formula, space group, system, theory, remark, result
Ge-H oxidation step for SiGe in aqueous PAA (peracetic acid) modeled with the GeH(SiH3)2-H cluster, -, "extra explicit H2O: 3, etchant: 1 mol/L, mechanism: one-step oxidation", PBE0-D3(BJ)/SMD//B3LYP-D4, "this method missed its lab check; the change with temperature is unreliable; B3LYP-D4 and ωB97M-V disagree, so the saddle may be misplaced; ωB97M-V's barriers for Ge and SiGe are far above those from measured etch rates", lg(k/s⁻¹) per bond from Eyring theory at 80 °C and c(etchant) = 1 mol/L -3.5
Cu, Fm-3m, "Ru-S complex formed by replacing two Cu atoms with one Ru and one S, supercell with 108 lattice sites", r²SCAN, -, d(Ru–S) in the lowest-energy structure found 2.30 Å
amorphous SiO2 with 4.1 OH per nm², -, "reaction O-H* + Mo(NMe2)4 → O-Mo(NMe2)3* + HNMe2 (Mo(NMe2)4 = tetrakis(dimethylamido)molybdenum) at a full inhibitor layer of (dimethylamino)trimethylsilane (bound by SiMe3(NMe2) + H* → SiC3H9* + C2H7N; 2.8 per nm²), 1.45 nm² cell, gas at 10 Pa", transition-state theory on ωB97M-V//r2SCAN+rVV10, "not checked against measurements; from a constrained structure, not a true saddle; one patch of a glass that a learned potential made; the slab has a lower form; with estimated vibrations", "common logarithm of the net per-site reaction rate in s⁻¹ at 150 °C, competition from other reactions ignored -25.9; common logarithm of the net per-site reaction rate in s⁻¹ at 250 °C, competition from other reactions ignored -21.9; common logarithm of the net per-site reaction rate in s⁻¹ at 350 °C, competition from other reactions ignored -19.2"
cleavage of adsorbed CH3C(CH2)CH2 into a surface-bound trimethylenemethane ligand and one hydrogen adatom on Ru(0001), -, tmm: trimethylenemethane, harmonic transition-state theory on optB88-vdW//rev-vdW-DF2, the same calculation in rev-vdW-DF2 missed its lab check on barriers, "log10 k_fwd (s⁻¹) at 200 °C 10.5; log10 k_fwd (s⁻¹) at 300 °C 11.0; log10 k_fwd (s⁻¹) at 400 °C 11.3; log₁₀(k_−1/s⁻¹), reverse step, per site with θ = 1 for each reacting adsorbate, T = 300 °C 6.2"
low-k organosilicate glass (SiCOH) with a 2:3 CH3:Si ratio (Si27C18O45H54 supercell), -, "one NH3 molecule, saddle point at one cell's diffusion bottleneck, centred 1.9 Å from the closest atom of the pristine glass, with a shortest contact of 2.11 Å (H–H)", r2SCAN+rVV10, the glass is a bond-switching model; what the saddle joins is unconfirmed; the barrier is only a lower bound for its path; a lower path may be missing, 7th highest harmonic normal-mode frequency of the gas species with the glass network fixed 370 cm^-1; 8th highest harmonic normal-mode frequency of the gas species with the glass network fixed 290 cm^-1; 9th highest harmonic normal-mode frequency of the gas species with the glass network fixed 250 cm^-1; 10th highest harmonic normal-mode frequency of the gas species with the glass network fixed 170 cm^-1; 11th highest harmonic normal-mode frequency of the gas species with the glass network fixed 150 cm^-1
the aqueous cleavage of the Si-O bond of SiF3-OSiH3 (a cluster model of SiO2) by HF, -, "3 further explicit waters, etchant at 1 mol/L, associative path", PBE0-D3(BJ)/SMD//B3LYP-D4, this method missed its lab check; the change with temperature is unreliable, lg(k/s⁻¹) per bond from Eyring theory at 80 °C and c(etchant) = 1 mol/L 5.8
silicon (space group Fd-3m) substitutionally doped with germanium to 3.9×10²⁰ atoms/cm³ (0.781 atomic percent), -, "periodic neutral impurities, r2SCAN lattice of the undoped host, spin-orbit coupling neglected", LAK on r2SCAN geometries, not checked against measurements, host-band free-carrier density normalised to the dopant density 0.00
an isolated pair of neutral Mn and Rb atoms, -, "lowest electronic state found, relative to the separate atoms", scalar-relativistic r2SCAN, not checked against measurements, potential energy of interaction with the atoms 0.6 Å apart 867.4 eV; potential energy of interaction with the atoms 0.7 Å apart 514.1 eV; potential energy of interaction with the atoms 0.8 Å apart 307.2 eV; potential energy of interaction with the atoms 0.9 Å apart 185.9 eV; potential energy of interaction with the atoms 1 Å apart 118.0 eV; potential energy of interaction with the atoms 1.1 Å apart 75.81 eV
regular Si-N bond near the interface of nitrided SiO2 on Si(001), -, "1.5 Å into the amorphous SiO2 from interface 1, total charge 0, reaction: Si-N + H2 → Si-H + H-N", r²SCAN, one path at one site in one model; may include a change elsewhere in the stack; the reactants have a lower arrangement; not checked against measurements, E_IS relative to neutral site + H2(g) 0.40 eV
Si-terminated fluorite NiSi2(111)/C/Si-terminated fluorite NiSi2(111) junction with 8 C atoms/nm², -, "lower layer first, close-packed directions parallel, aligned electrodes", RPBE, the same calculation in r2SCAN missed its lab check; an idealized interface; a lower structure may exist, W_sep at the weakest cut 1.54 J m-2
amorphous InGaZnO4, -, "O atom (bonded to 2 In and 2 Zn; to 2 In and 1 Zn without the defect; 3.18 Å from the defect) at interstitial H (charge +1; as a hydroxyl; nearest metals Zn at 2.3 Å, Zn at 2.3 Å, Zn at 2.5 Å, In at 2.6 Å and Ga at 2.9 Å)", HSE06 on r2SCAN geometries, such values missed their lab check; a learned potential made the glass, nuclear quadrupole coupling constant C_Q of ¹⁷O 3.18 MHz
L12 Al3Zr(111) roughened by a half-monolayer strip of its own atoms between two straight steps, -, "step edges separated by terraces of approximately 15.0 Å, cell area in the surface plane 174 Å²", LAK + Boltzmann transport, the same calculation in r2SCAN missed its lab check on pure metals, "diffusivity of surface scattering, 1 - p (0 if perfectly specular) 0.637; one surface's contribution to (ρ − ρ_0)d in a thick film, averaged over all current directions 11.20 μΩ cm nm; surface-scattering resistivity × thickness per surface of a thick film, for transport along the steps in the [10-1] direction 9.51 μΩ cm nm; Δρ_⊥·t per surface in the large-thickness limit (current across the steps, along [1-21]) 12.86 μΩ cm nm"
"antipolar o-Hf0.5Zr0.5O2 (001) film (Pbca, freestanding, 6 cation layers thick)", -, "Miller indices referred to a 10.0 × 5.2 × 5.1 Å cell, alternating Hf and Zr planes, 5 H2O adsorbed per 53 Å² cell on each surface", PBEsol on r2SCAN+rVV10 geometries, not checked against measurements, excess energy over the bulk monoclinic (P21/c) polymorph and free H2O molecules at 0 K -91.5 meV per cation; energy of the parent bulk crystal relative to the bulk monoclinic (P21/c) phase 41.1 meV per cation
the reaction HCl* → Cl* + H* on Si-terminated NbSi2(10-12), -, -, rev-vdW-DF2, the saddle has no imaginary mode on a rigid slab; the saddle is mainly another motion than the bond's breaking, Cl-H bond length in the transition state (breaking bond) 1.36 Å; q_Bader(ads) at the TS -0.13 e; change in forward activation energy on including zero-point energy -0.02 eV
"CH4 adsorbed on hydroxylated m-HfO2(001), 7.6 bridging OH nm⁻²", -, "molecular adsorbate, areal density 0.95 nm⁻²", r2SCAN+rVV10, -, shortest nonbonded distance from H of the adsorbed species to Hf of the substrate surface 3.13 Å; largest change in carbon-hydrogen bond length on adsorption 0.005 Å
Rh, Fm-3m, "freestanding (111) thin film (t = 0.44 nm), 2 atomic layers, in a competing spin state with moments of up to 1.24 μB that sum to 2.48 μB", r²SCAN, "the relaxation wasn't fully converged; magnetic here, unlike the bulk, perhaps spuriously; its moments are unsure", ΔE per 2-atom cell with respect to the magnetic configuration with moments of up to 0.06 μB totalling 0.12 μB 0.008 eV